With DD-r²SCAN, we obtain for C on O's site next to Ca on Hf's site in monoclinic HfO2 (P21/c) (in its lowest form at each charge) (remark: the supercell may bias an open shell's anisotropy; not checked against measurements) a slope of the formation energy with tensile biaxial strain in the (001) plane (charge -1, Fermi level at the valence band top) of -304 meV/% and a slope of the formation energy with tensile strain under uniaxial stress along [100] (charge -1, Fermi level at the valence band top) of -164 meV/%.
Calculations on an Ir_Ge center in argutite (germania) (in its lowest form at each charge) with DFT (r2SCAN) (remark: the supercell may bias an open shell's anisotropy; not checked against measurements) yield a slope of the formation energy with tensile biaxial strain in the (001) plane (charge 0) of -31 meV/% and a slope of the formation energy with tensile strain under uniaxial stress along [100] (charge 0) of -8 meV/%.
With hybrid DFT (HSE06), we obtain for a C_N-C_N pair in sinoite (disilicon dinitride oxide) (in its lowest form at each charge) (remark: the supercell may bias an open shell's anisotropy; not checked against measurements) a slope of the formation energy with tensile biaxial strain in the (001) plane (charge -1, Fermi level at the valence band top) of -135 meV/% and a slope of the formation energy with tensile strain under uniaxial stress along [100] (charge -1, Fermi level at the valence band top) of -55 meV/%.
Calculations on N on O's site next to Zr on Ga's site in β-Ga2O3 (C2/m) (in its lowest form at each charge) with DD-r²SCAN (remark: the pair may not be bound; the supercell may bias an open shell's anisotropy; not checked against measurements) yield a slope of the formation energy with tensile biaxial strain in the (001) plane (charge +1, Fermi level at the valence band top) of -232 meV/% and a slope of the formation energy with tensile strain under uniaxial stress along [100] (charge +1, Fermi level at the valence band top) of -58 meV/%.
Calculations on a Na_Mg-Na_Mg pair in magnesium oxide (in its lowest form at each charge) with hybrid DFT (HSE06) (remark: the supercell may bias an open shell's anisotropy; not checked against measurements) yield a slope of the formation energy with tensile biaxial strain in the (001) plane (charge 0, minimum over orientations) of -177 meV/%, a slope of the formation energy with tensile biaxial strain in the (001) plane (charge 0, maximum over orientations) of -144 meV/%, a slope of the formation energy with tensile strain under uniaxial stress along [110] (charge 0, minimum over orientations) of -120 meV/% and a slope of the formation energy with tensile strain under uniaxial stress along [110] (charge 0, maximum over orientations) of -17 meV/%.
With DD-r²SCAN, we obtain for Y on Hf's site next to a vacancy of O in HfSiO4 (I41/amd) (in its lowest form at each charge) (remark: the pair may not be bound; the supercell may bias an open shell's anisotropy; not checked against measurements) a slope of the formation energy with tensile biaxial strain in the (001) plane (charge -2, Fermi level at the valence band top) of -84 meV/%, a slope of the formation energy with tensile strain under uniaxial stress along [100] (charge -2, Fermi level at the valence band top, minimum over orientations) of -80 meV/% and a slope of the formation energy with tensile strain under uniaxial stress along [100] (charge -2, Fermi level at the valence band top, maximum over orientations) of 1 meV/%.
Calculations on an Ag_i center in corundum (aluminum oxide) (in its lowest form at each charge) with DFT (r2SCAN) (remark: the same atoms are lower as another defect; the supercell may bias an open shell's anisotropy; not checked against measurements) yield a slope of the formation energy with tensile biaxial strain in the (001) plane (charge +3, Fermi level at the valence band top) of -135 meV/% and a slope of the formation energy with tensile strain under uniaxial stress along [100] (charge +3, Fermi level at the valence band top) of -48 meV/%.
With DFT (r2SCAN), we obtain for a N_O-Sb_Sn pair in rutile tin dioxide (P42/mnm) (in its lowest form at each charge) (remark: the supercell may bias an open shell's anisotropy; not checked against measurements) a slope of the formation energy with tensile biaxial strain in the (001) plane (charge +1, Fermi level at the valence band top) of 5 meV/% and a slope of the formation energy with tensile strain under uniaxial stress along [100] (charge +1, Fermi level at the valence band top) of 1 meV/%.
Calculations on a N_O-H_i pair in cubic scandia (in its lowest form at each charge) with DFT (r2SCAN) (remark: the pair may not be bound; the supercell may bias an open shell's anisotropy; not checked against measurements) yield a slope of the formation energy with tensile biaxial strain in the (001) plane (charge +3, Fermi level at the valence band top, minimum over orientations) of -208 meV/%, a slope of the formation energy with tensile biaxial strain in the (001) plane (charge +3, Fermi level at the valence band top, maximum over orientations) of -21 meV/%, a slope of the formation energy with tensile strain under uniaxial stress along [110] (charge +3, Fermi level at the valence band top, minimum over orientations) of -99 meV/% and a slope of the formation energy with tensile strain under uniaxial stress along [110] (charge +3, Fermi level at the valence band top, maximum over orientations) of 21 meV/%.